Computed values

Mo(110) with adsorbed CH3NH2 by optB88-vdW//rev-vdW-DF2 (remark: the same calculation in rev-vdW-DF2 missed its lab check on binding energies) → adsorption free energy in the harmonic approximation at 200 °C and 10 Pa -0.08 eV, adsorption free energy in the harmonic approximation at 300 °C and 10 Pa 0.16 eV, adsorption free energy in the harmonic approximation at 400 °C and 10 Pa 0.40 eV